DFT results

formula & system & method & remark & lower limit of lg(r_TiN(100)/r_SiO$_{2}$) at 150 °C & lower limit of lg(r_TiN(100)/r_SiO$_{2}$) at 250 °C & lower limit of lg(r_TiN(100)/r_SiO$_{2}$) at 350 °C & upper estimate of the log10 relative uptake rate, TiN (100) versus SiO$_{2}$, at 150 °C & upper estimate of the log10 relative uptake rate, TiN (100) versus SiO$_{2}$, at 250 °C & upper estimate of the log10 relative uptake rate, TiN (100) versus SiO$_{2}$, at 350 °C \\
\hline
bare TiN(100) versus amorphous SiO2 with 4.1 OH per nm² & initial uptake of RuO4 after the inhibitor butanethiol (100 Pa; a layer with a one-molecule gap in each cell wherever it stays), precursor at 10 Pa & transition-state theory on rev-vdW-DF2//r2SCAN+rVV10 (no better than guessing on published processes) & this method missed its lab check on sticking probabilities; first steps on ideal surfaces, not a film's selectivity; one patch of a glass that a learned potential made; the limits are for a further step that takes 1 s or no time; the slab has a lower form; this approach missed its lab check on selectivity; uptake on TiN(100) is rough & 8.7 & 7.2 & 6.2 & 21.2 & 19.6 & 18.5 \\